DFT results

MgIrZn2 (I4/mmm), (100) surface, 5.7 Å film by MACE-MPA-0 (machine-learned potential) => surface formation energy 1.4 J/m^2
Zr4SnC2Se (11-20) (P-6m2), 8.5 Å thin film by HSE03 (remark: doubtful: it includes the strain energy of another functional's geometry) => surface formation energy 2.0 J/m^2